According to r2SCAN meta-GGA, Nb5CN4 in R-3m (under 9 GPa) has a volumetric strain of -2.690 %.

At the GGA-PBEsol level, Hg3PbSeTe3 in P4/mmm (under 6 GPa) shows a volumetric strain of -8.418 %.

According to rVV10, Ge2InGaTe5 in P3m1 (under 2 GPa) has a volumetric strain of -4.826 %.

According to r2SCAN meta-GGA, Co9NbTa2 in P-3m1 (under 2.5 GPa) has a volumetric strain of -0.924 %.

At the r2SCAN meta-GGA level, ordered Mg3Sb1.5As0.5 in R-3m (under 1 GPa) shows a volumetric strain of -2.064 %.

According to GGA-PBE, HfSiC2 in R3m (under 3 GPa) has a volumetric strain of -1.784 %.

According to GGA-PBE, W2SeO9 in P4/mmm (under 4.5 GPa) has a volumetric strain of -2.216 %.

At the GGA-PBE level, NiFe4 in R-3m (under 6 GPa) shows a volumetric strain of -9.783 %.

At the GGA-PBEsol level, PbSnSeTe in R3m (at 2 GPa) shows a volumetric strain of -3.668 %.

According to GGA-PBE, L10 AuCu in P4/mmm (at 3 GPa) has a volumetric strain of -2.012 %.

At the GGA-PBEsol level, KLiO8I2 in R-3m (at 7.5 GPa) shows a volumetric strain of -17.64 %.

According to GGA-PBEsol, ordered Hf0.5Zr0.5O2 in P-4m2 (under 12 GPa) has a volumetric strain of -5.255 %.

According to GGA-PBEsol, In3Co4Au in P-6m2 (under 5 GPa) has a volumetric strain of -4.498 %.

At the GGA-PBE level, TiZrCa2O6 in P4/mmm (under 3 GPa) shows a volumetric strain of -1.775 %.

According to GGA-PBEsol, WGa3Al3O12 in R3 (under 3 GPa) has a volumetric strain of -1.323 %.

At the GGA-PBEsol level, InScN2 in P3m1 (at 12 GPa) shows a volumetric strain of -11.69 %.

At the GGA-PBEsol level, SnCd2Se2Te in P3m1 (at 6 GPa) shows a volumetric strain of -7.800 %.

At the GGA-PBEsol level, BaCrSb2 in I4/mmm (at 3 GPa) shows a volumetric strain of -5.737 %.

At the GGA-PBEsol level, TaVC2 in P-6 (under 5 GPa) shows a volumetric strain of -1.875 %.

According to GGA-PBEsol, Al3Cu3Ni2 in P4mm (under 15 GPa) has a volumetric strain of -8.096 %.

At the DFT-LDA level, SnZnCu2O4 in P-3m1 (under 8 GPa) shows a volumetric strain of -6.022 %.

At the GGA-PBE level, ScSr2S3F in I4mm (under 1.5 GPa) shows a volumetric strain of -2.611 %.

At the GGA-PBEsol level, TiMoN2 in P63/mmc (at 8 GPa) shows a volumetric strain of -2.286 %.

At the GGA-PBEsol level, BiLa2MgO6 in R-3 (under 12 GPa) shows a volumetric strain of -8.517 %.